DFT results

formula & symmetry & case & theory & remark & result \\
\hline
surface of dried amorphous SiO2, with exposed Si atoms under strain and 1.4 free OH per square nanometre & - & surface Si atom (bonded to 4 O, and to N of the adsorbate; 1.5 Å below the adsorbate-free surface's top heavy atom) beside intact adsorbed NH3, 0.69 nm⁻² coverage & PBEsol ΔSCF on r2SCAN+rVV10 geometries & its lab check passed, but had no case like this; one small patch, and a learned potential made the glass; the surface is metastable, as it has a lower form & Si 2p3/2 core ionization energy (relative to the vacuum level of the surface with no adsorbate, calibrated using one experimental peak) 109.17 eV; E_B(Si 2p3/2) − E_B(substrate Si 2p3/2) 0.60 eV \\
isolated neutral Mn–Zn atom pair & - & energies in the center-of-mass system, classical scattering by the repulsive branch of the lowest state identified & scalar-relativistic Hartree-Fock & not checked against measurements & σ_MT(E = 100 eV) 3.64 Å²; σ_MT(E = 300 eV) 2.12 Å²; σ_MT(E = 1000 eV) 1.08 Å²; σ_MT(E = 3000 eV) 0.569 Å² \\
aqueous cleavage of the Si-N bond of Si(NH2)3-NHSiH3 (a cluster model of silicon nitride) by H2O2 (keeping its O-O bond) & - & 3 extra explicit H2O, [etchant] = 1 M, associative pathway & ωB97M-V/C-PCM//B3LYP-D4 & this method missed its lab check; the change with temperature is unreliable; ωB97M-V's Si-N barriers are far below those from measured etch rates & log₁₀(k_TST/s⁻¹) per bond (80 °C, [etchant] = 1 M) 2.1 \\
bare Ta(110) substrate & - & ordered monolayer of the carboxylic acid C19H38O2 (R-COOH → RCOO* + ½ H2, R = octadecyl), areal density 5.21 nm⁻², 2-molecule supercell & rev-vdW-DF2 & this kind of calculation missed its lab check; such changes were mostly too negative; a carboxylate has bent over, and binds through its carbon too & ΔWF upon coating -1.58 eV \\
MoSi2 (moly disilicide) & - & step running along the [1-11] direction on the (110) facet, C11b structure, unreconstructed, one layer high, from the vicinal (4 3 -1) surface with terraces 13.7 Å wide, lowest-energy edge termination in PBEsol at midway chemical potentials, whose least coordinated atom is Si with 5 neighbours, stoichiometric, mean over the Si atoms with 8 neighbours within 3.13 Å & GGA-PBEsol & - & displacement u_⊥ from the bulk lattice site (normal to the vicinal plane, positive outwards) -0.02 Å; average change from bulk in the lengths of bonds to neighboring atoms -0.3 % \\
RhZn & Pm-3m & - & optB88-vdW//rev-vdW-DF2 & not checked against measurements & harmonic-level free energy change on formation from the elements at 200 °C -0.360 eV per atom; harmonic-level free energy change on formation from the elements at 300 °C -0.356 eV per atom; harmonic-level free energy change on formation from the elements at 400 °C -0.352 eV per atom \\
single N-for-O substitution in an amorphous oxide with cation composition In:Ga:Zn = 2:3:1 & - & O site, original bond lengths Ga–O 1.91 Å, Zn–O 1.95 and 1.98 Å, In–O 2.20 Å, E_F at the CBM, referenced to ½N2 and ½O2 & DD-PBE0 & a learned potential made the glass; not checked against measurements, and a related check on crystals missed; one site in one model; includes a lasting rearrangement of the glass & E_form, charge state +1 6.00 eV \\
β-Si3N4(0001) surface terminated with 6.0 Si-H and 6.0 NH groups per nm² & - & reaction Si-H* + HfCl4 → Si-HfCl3* + HCl, supercell area of 1.50 nm² & rev-vdW-DF2//r2SCAN+rVV10 & not checked against measurements & ΔE, separated reactants → adsorbed products 1.47 eV; reaction energy to the fully separated products, referenced to the separated reactants 1.62 eV; product desorption energy 0.15 eV \\
h-BN-like bulk AlN (layers kept flat) with 4.17% cation-site Be and 4.17% anion-site O substitution & - & relaxed lattice parameters and positions (zero stress), one Al46Be2N46O2 SQS, no configurational averaging & LDA & not checked against measurements & a lattice parameter 3.268 Å; lattice parameter c 4.090 Å \\
clean copper (111) surface & - & reaction [C5H7O2]* + Zr(NMe2)4 → NMe2* + [C5H7O2]Zr(NMe2)3* (Zr(NMe2)4 = tetrakis(dimethylamido)zirconium) at a full inhibitor layer of acetylacetone (enol) (bound by Hacac → C5H7O2* + ½ H2; 2.7 per nm²), less one molecule per cell,, surface cell area 1.48 nm², p = 10 Pa & transition-state theory on rev-vdW-DF2//r2SCAN+rVV10 & not checked against measurements; a product has no bond to the surface, and might desorb; from a constrained structure, not a true saddle; with estimated vibrations & log10 of the reverse rate constant in s⁻¹ at 250 °C 5.6 \\
SnF3 + F⁻ channel of DEA to gaseous SnF4 & - & - & CCSD(T)//ωB97X-D3(BJ) & not checked against measurements & 0 K thermochemical limit for the reaction 1.33 eV \\
clean tungsten (110) surface & - & reaction [S]* + Hf(NMe2)4 → NMe2* + [S]Hf(NMe2)3* (Hf(NMe2)4 = tetrakis(dimethylamido)hafnium) at a full inhibitor layer of butanethiol (bound by BuSH → C4H9* + S* + ½ H2; 2.7 per nm²), supercell area of 1.48 nm² & r2SCAN+rVV10 & not checked against measurements; from a constrained structure, not a true saddle & ΔE_TS (vs. separated reactants) 0.29 eV; activation energy from the adsorbed state 1.19 eV \\
ZrO2:Lu (18.8 cat%) in the monoclinic P21/c phase with compensating V_O on 4.69% of sites & - & relaxed lattice parameters and positions (zero stress), one Zr26Lu6O61 SQS, no configurational averaging & r2SCAN+rVV10 & not checked against measurements; the polar phase is strongly distorted; the monoclinic phase is strongly distorted & total energy difference with respect to the polar Pca2_1 polymorph -15.5 meV per formula unit \\
Si(100)-(2×1), with one F on each dimer atom & - & etch step (*Si)SiF3 + *Ge-F → *Si + *Ge + SiF4(g) (SiF4 leaving, with a neighbour's F; once the site has reacted with 2 F2; Ge in place of one of the site's Si neighbours), 1.18 nm² cell & HSE06-D3(BJ)//r2SCAN+rVV10 with a ωB97M-V cluster correction & r2SCAN+rVV10 missed its lab check on barriers & activation energy 0.82 eV; activation energy of the reverse reaction, measured from the adsorbed products 0.96 eV \\
anatase TiO2 with 5 Ge for Ti in 8 formula units & - & one quasi-random cell, stress-free, space group P2, the ideal anatase cell's axes a ≤ b & LDA & the same calculation in PBEsol on the r2SCAN+rVV10 structure missed its lab check & electronic contribution to the permittivity along a 4.86; optical dielectric constant along the b axis 4.86; high-frequency dielectric constant along c 4.95 \\
In-Ga-Zn oxide (amorphous, 2:2:1 metal atomic ratio) & - & O atom (bonded to 2 In and 1 Zn; 2.39 Å from the defect) at interstitial H (charge +1; as a hydroxyl; nearest metals Ga at 2.4 Å, In at 2.6 Å, In at 2.7 Å, In at 3.0 Å and Ga at 3.3 Å) & r²SCAN & such values missed their lab check; a learned potential made the glass; includes a lasting rearrangement of the glass & ¹⁷O C_Q 6.04 MHz; asymmetry η_Q of the quadrupole coupling tensor 0.50 \\
gas-phase reaction ZnH(nPr) → ZnH2 + propene & - & - & transition-state theory on CCSD(T)//PBE0-D3(BJ) & not checked against measurements & common logarithm of the unimolecular rate coefficient in the high-pressure limit (s⁻¹), 200 °C -6.5; common logarithm of the unimolecular rate coefficient in the high-pressure limit (s⁻¹), 300 °C -3.1; common logarithm of the unimolecular rate coefficient in the high-pressure limit (s⁻¹), 400 °C -0.7 \\
oxygen interstitial defect in a-Ga-Zn-O, Ga/Zn = 1/5 & - & charge 0, as a peroxide ion, with O bonded to Ga at 1.94 Å, Zn at 2.05 Å, Zn at 2.23 Å, and O bonded to Zn at 1.97 Å, Zn at 2.14 Å & r²SCAN & a learned potential made the glass & d_O–O 1.503 Å; maximum harmonic wavenumber ν̃_max of the defect atoms, host held fixed 849 cm⁻¹; average Bader charge of those O atoms -0.72 e \\
bixbyite indium sesquioxide & Ia-3, #206 & ruthenium dopant on an indium site (Ru_{In}), charge +2, spin 3/2, on the In site with 6 O at a mean 2.18 Å, about S6 symmetry, nucleus: In with 6 O at 2.10 to 2.33 Å, 3.36 Å from the atom with the most spin, mean of 6 alike & PBEsol on HSE06 geometries & the sign means little, as η is near 1 & ¹¹⁵In nuclear quadrupole coupling constant 165 MHz \\
polar orthorhombic HfO2 whose cation sites are 6.25% Y and 3.12% Ti, with 1.56% of the O sites vacant to compensate & - & stress-free boundary conditions, one quasirandom Hf29Y2TiO63 simulation cell, whole-cell polarization switching that swaps polar and spacer layers & LDA & not checked against measurements & energy difference between the reversed and initial states at fixed dopant positions 9.8 meV per formula unit; P_s = ΔP/2 along the c axis 52.2 μC/cm² \\
gas-phase dissociative electron attachment e⁻ + HNMe2 → NHMe⁻ + CH3 & - & parent molecule: dimethylamine & PBE0-D3(BJ)//ωB97X-D3(BJ) & not checked against measurements & 0 K thermochemical limit for the reaction 3.06 eV \\
the reaction cyclo[C(CH2CH3)(SiH3)CHCHCHCH]* → cyclo[C(CH2CH3)(SiH2)CHCHCHCH]* + H* on Ni/Si-terminated NiSi(111) & - & - & rev-vdW-DF2 & this method missed its lab check; no saddle, as the path falls straight to the products & proposed-path barrier height above the adsorbed initial state 0.22 eV; highest energy on the proposed pathway, relative to the vapor-phase reactant -1.53 eV \\
CHCHCHCHCH* decomposition to CHCHCH* + C2H2* on an Si-terminated MnP-type RhSi(011) slab with axes labelled so that b < a < c & - & - & RPBE//rev-vdW-DF2 & not checked against measurements & ΔE of reaction with adsorbates at infinite separation -0.36 eV \\
P21/c-phase ZrO2 with an uncompensated oxygen-vacancy concentration of 3.12% of oxygen sites & - & lattice-matched to the (111) plane of the polar phase at +2% biaxial strain, in its own lowest-energy orientation, Zr32O62 supercell & GGA-PBEsol & not checked against measurements & shortest axis of the pseudocubic unit cell 4.949 Å; middle pseudocubic lattice parameter 5.109 Å; maximum pseudocubic lattice parameter 5.332 Å \\
LaF3(0001) facet & - & reaction La* + 3 F* + SiBr4(g) → La vacancy + LaF2Br(g) + SiFBr3(g) at a top La atom (originally bonded to 9 F), cell area 1.33 nm² & HSE06-D3(BJ)//r2SCAN+rVV10 & r2SCAN+rVV10 missed its lab check on which materials etch & overall reaction energy, normalised to the number of atoms removed 5.31 eV \\
amorphous InGaZnO4 generated with a cooling rate of 270 K/ps & - & Ga atom (bonded to 4 O at 1.84 to 1.89 Å) (the higher in coupling of 2 such), quenched structure 1, no defects & r²SCAN & such values missed their lab check; a learned potential made the glass & quadrupole interaction constant C_Q of the ⁷¹Ga nucleus 13.8 MHz; asymmetry η_Q of the quadrupole coupling tensor 0.30 \\
Hf vacancy defect on the CuAl2-type Hf2Si(101) surface terminated by both Hf and Si atoms & - & unreconstructed surface, lowest-energy termination & RPBE + transition-state theory with r2SCAN vibrations & the same calculation in r2SCAN missed its lab check on pure metals' adatoms; this ideal face wouldn't be stable in equilibrium; the path runs obliquely to this direction & log10 of the surface-defect hopping diffusivity in cm²/s at 300 °C, parallel to [-1-11] -21.9; log10(δD_s / cm³ s⁻¹) at 100 °C along [-1-11], stoichiometric crystal -48.5; log10(δD_s / cm³ s⁻¹) at 300 °C along [-1-11], stoichiometric crystal -34.7; log10(δD_s / cm³ s⁻¹) at 400 °C along [-1-11], stoichiometric crystal -30.9 \\
In-Ga-Zn oxide (amorphous, 1:2:1 metal atomic ratio) & - & Ga atom (bonded to 4 O; 2.69 Å from the defect) at interstitial H (charge +1; as a hydroxyl; nearest metals Ga at 2.4 Å, Ga at 2.4 Å, Zn at 2.4 Å, Ga at 2.7 Å and Zn at 2.9 Å) & r²SCAN & not checked against measurements; a learned potential made the glass; without the cell's charged background, about 0.2 eV higher per unit of positive charge; with the core hole its sign may differ & initial-state Ga 1s core-level shift (CLS) from the mean Ga binding energy in the defect-free film -0.12 eV; initial-state Ga 1s core-level shift (CLS) from the same atom's binding energy in the pristine structure 0.04 eV \\
pristine Co(0001) surface & - & reaction HfCl4 → HfCl3* + Cl* (dissociative adsorption), surface supercell of 0.84 nm² & r2SCAN+rVV10 & not checked against measurements & pre-reaction adsorption energy, negative when bound -2.19 eV; energy of the product relative to the separated reactants -2.23 eV \\
rutile germanium oxide & - & zinc dopant on a germanium site (Zn_{Ge}), charge-state-specific ground-state geometry & HSEsol & not checked against measurements & lowest of the three principal elastic dipole components, charge -2, Fermi level pinned to the VBM (positive = lattice dilation) 7.9 eV; middle principal elastic dipole moment at charge -2, Fermi level at VBM (sign convention: positive expands the crystal) 13.7 eV; largest eigenvalue of the defect force-dipole tensor at charge -2, with the Fermi level at the valence band edge (positive when the defect expands the lattice) 16.5 eV \\
[La(OH)2(H2O)5]⁺(aq) & - & distorted pentagonal bipyramidal, singlet & B3LYP-D4/C-PCM with no outer waters & - & distance from the most positive H to its bonded O atom 0.970 Å; zero-point vibrational energy 363.8 kJ mol⁻¹; coordination number of lanthanum 7 \\
a-InGaO (In:Ga = 1:1) & - & O atom (bonded to 1 In and 2 Ga; 2.96 Å from the defect) at an O vacancy (charge 0; the missing O was bonded to 3 Ga; nearest metals Ga at 1.5 Å, Ga at 1.7 Å, Ga at 2.5 Å, In at 3.0 Å and Ga at 3.3 Å) & LAK on r2SCAN geometries & such values missed their lab check; a learned potential made the glass & ¹⁷O C_Q 5.39 MHz \\